First-principles data

* PuRu₃B₂ (No. 191): DFT (PBEsol) polycrystalline shear wave velocity 3.175 km/s, elastic Debye temperature θD 451.6 K
* Mg2CdZnO4 (Pm): DFT (PBEsol) polycrystalline shear wave velocity 2.743 km/s, elastic Debye temperature θD 392.6 K